Calculations on InIrZr₂ (P4/mmm, #123) with r2SCAN yield a net spin moment of 0.0 μB/atom. Calculations on AuAg₂F₆ (C2/c, #15) with r2SCAN yield a net spin moment of 0.0 μB/atom. With r2SCAN, we obtain for Cu6ScO8I (Fm-3m) a net spin moment of 0.2 μB/atom. Calculations on Pt₆Rh₂Co (C2/m, #12) with r2SCAN yield a net spin moment of 0.0 μB/atom.